Crystal & Theory & Remark & Dissociation energy at 0 K [eV] \\
\hline
H atom loss from gas-phase Co(O)H2⁻ to give Co(O)H⁻ & ωB97M-V//ωB97X-D3(BJ) & not checked against measurements; unsure, as CCSD(T) disagrees; the double hybrid and the other functionals disagree; a ground state's spin is unsure & 1.62 \\